{"formula": "β-bismuth tetratitanate", "case": "+1% strain along [010], no Poisson relaxation", "xc": "DFT-r2SCAN", "softest optical mode frequency at q = 0 (negative if unstable) [cm⁻¹]": -64.20}
{"formula": "Sc2AlN3", "sg": "Cmcm", "xc": "PET-OMat-S (machine-learned potential)", "softest optical mode frequency at q = 0 (negative if unstable) [cm⁻¹]": -57.97}
{"formula": "Ti6Zn2C", "sg": "P4/mmm", "xc": "DFT-HSE06", "softest optical mode frequency at q = 0 (negative if unstable) [cm⁻¹]": 137.5}
{"formula": "cubic spinel Zn2GeO4", "sg": "Fd-3m", "xc": "DFT-r2SCAN", "softest optical mode frequency at q = 0 (negative if unstable) [cm⁻¹]": 104.0, "orientation-averaged phonon thermal conductivity at room temperature [W/mK]": 11.44, "directionally averaged lattice thermal conductivity at room temperature without isotope scattering [W/mK]": 11.71}